First-principles data

HSEsol gives trigonal HgCdMg2Se4(11-20) surface in P3m1 (film 4.3 angstroms in thickness) an EA of 3.47 eV. r2SCAN predicts that a neutral missing arsenic atom (site 5 of 6) in triclinic GaIn4BAs6 in P1 (36 atoms per supercell) has a maximum displacement of a host atom from its unrelaxed position of 0.934 angstrom.